According to ωB97M-V/SMD//B3LYP-D4, the aqueous cleavage of the Ge-O bond of Ge(OGeH3)(OH)2-OGeH3 (a cluster model of GeO2) by H3PO4 (3 further explicit waters, etchant at 1 mol/L, associative path) (remark: this method missed its lab check; in ωB97M-V/SMD it lies below a neighboring minimum, so is no barrier from that side) has a Gibbs energy of activation for TS1 measured from the separated reactants (Ge-O formation and H transfer, 25 °C) of 24.0 kJ mol⁻¹.
At the HSE06 level, vacancy-mediated Ni diffusion on the Ca sublattice in cubic CaF2 (path: the lowest for long-range travel, charge -2) (remark: not checked against measurements) shows a barrier height for migration of 1.46 eV.
According to r2SCAN+rVV10, polar orthorhombic (Pca21) HfO2 with Nd on 6.25% of the cation sites and compensating vacancies on 1.56% of the O sites (clamped to the polar phase's (001) plane at 0% biaxial strain, in its own lowest orientation, one quasi-random Hf30Nd2O63 cell) has an average Bader charge of Nd of 2.20 e, an average Bader charge of Hf of 2.73 e and an average Bader charge of O of -1.37 e.
At the LDA level, wurtzite BeO with 50% Zn on the cation sublattice (no applied stress, one quasirandom Be24Zn24O48 supercell, single-domain homogeneous reversal by way of the h-BN-type structure) (remark: the same calculation in r2SCAN+rVV10 missed its lab check; real films switch at far lower fields) shows an intrinsic coercive field for forward switching, from the steepest slope of the energy path of 34.6 MV/cm and an E_c,int from the path's maximum slope, backward direction of 35.3 MV/cm.
According to r2SCAN+rVV10, an isolated slab with 6 metal-atom layers built from bulk P42/nmc HfO2 in the (001) orientation (indices based on a 3.6 × 3.6 × 5.2 Å unit cell, bare surfaces) (remark: not checked against measurements; it may have no barrier to the lower form; only metastable) has a surface formation energy (mean of both faces) of 1.77 J/m², an energy with respect to the bulk monoclinic (P21/c) phase of 597.1 meV per cation, an excess energy over the most stable geometry identified for the same slab of 50 meV per cation and a magnitude of the vacuum-level offset between the two faces of 0.00 eV.
At the r2SCAN+rVV10 with HSE06 band edges level, a C-for-Pb substitution in rock-salt PbSe (optimal growth conditions for doping, C at 0 eV and Pb at -1.33 eV on a chemical-potential scale where the pure elements are 0) (remark: a lower state may be missing; not checked against measurements) shows an E_f(q = +1, E_F = E_VBM) of 3.96 eV.
According to CCSD(T)//ωB97X-D3(BJ), the reaction of TiI4 with HBr to form TiBrI3 and HI in the gas phase (remark: the same calculation in ωB97M-V missed its lab check on activation energies; its basis overbinds saddles with such heavy atoms, so the barrier is probably too low) has an enthalpy of activation at 298 K (singlet pathway, from separated reactants) of 54.6 kJ mol⁻¹.
According to PBEsol on HSE06 geometries, a Si dangling bond (backed by two Si and one Ge) (charge 0; spin moment 1 μB; 1.0 Å into the Si0.75Ge0.25 from the interface; nearest its centre are Si at 0.0 Å, Si at 2.3 Å and Si at 2.3 Å) in a stack of nitrided SiO2 on Si-lattice-matched strained Si0.75Ge0.25(110) (remark: atoms' shifts narrowly missed their lab check; one small model of the interface) has an initial-state contribution to the defect-induced Si 2p binding-energy shift of an atom 4.3 Å from the defect's center of -0.02 eV.
At the HSE06 ΔSCF on r2SCAN geometries level, the O atom (of those within 4 Å) whose 1s level changes most at an O vacancy holding one H (charge -1; with two electrons trapped on metals) in indium zinc oxide (amorphous, 1 In per 2 Zn) (remark: not checked against measurements; a learned potential made the glass; without the cell's charged background, about 0.2 eV higher per unit of positive charge; most sites may ionize in a larger cell; some sites include a lasting rearrangement of the glass; most sites are probably less stable than at charge +1) shows a ΔE_B(O 1s) relative to the O average in the defect-free film (mean of the 3 sites coordinated to 4 Zn) of -0.16 eV.
At the r2SCAN level, Sr+Ge co-substituted AlN in the zinc blende structure (cation site fractions: Sr 4.17%, Ge 4.17%) (cell and ions relaxed to zero stress, single Al44Sr2Ge2N48 SQS cell) (remark: not checked against measurements) shows an a-axis length of 4.420 Å.
According to harmonic transition-state theory on optB88-vdW//rev-vdW-DF2, the reaction MoO2(acac)2* → MoO2(CH3C(O)CC(CH3)O)(acac)* + H* on Mo(110) precovered with 9.1 NH per nm² (1.75 nm² cell, acac: acetylacetonate) (remark: the same calculation in rev-vdW-DF2 missed its lab check on clean surfaces' barriers; the layer rearranges into a higher form than its reference, and a lower one may exist; the layer has a lower arrangement that the search missed; may be too fast, as any rise to the separated fragments isn't counted) has a log10 of the forward rate constant in s⁻¹ at 200 °C of 4.8, a log10 of the forward rate constant in s⁻¹ at 300 °C of 6.3 and a log10 of the forward rate constant in s⁻¹ at 400 °C of 7.3.
At the B3LYP-D4/C-PCM level, the GeH2(GeH3)-H + ClO⁻ reaction (aqueous Ge–H oxidation, Ge cluster model) (one-step oxidation, [etchant] = 1 M, 3 extra explicit H2O) (remark: this method missed its lab check; B3LYP-D4 and ωB97M-V disagree, so the saddle may be misplaced; only the oxidant's O transfer was searched, and its Cl transfer may be much faster; ωB97M-V's barriers for Ge and SiGe are far above those from measured etch rates) shows a ΔG at 25 °C from the lower to the upper of the two points defining the ωB97M-V barrier of 96.2 kJ mol⁻¹.